| Crystal | Symmetry | System | Functional | Remark | Result |
|---|---|---|---|---|---|
| MnInAl | Fmmm | - | PET-OMat-S (machine-learned potential) | without LO-TO splitting | top optical phonon 351 cm-1 |
| Mg2CoO3 | Immm | - | PBE+U | - | volume 9.6 Å³/atom |
| SbFeO2F2 | C2/c | at a pressure of 2 GPa | DFT (LDA) | - | net moment 0.00 μB/atom |
| SnMoS4 | P-6m2 | under biaxial strain of +1.5% in the (0001) plane | r2SCAN+rVV10 | - | lowest optical phonon at the zone centre (negative if imaginary) -51.81 cm⁻¹ |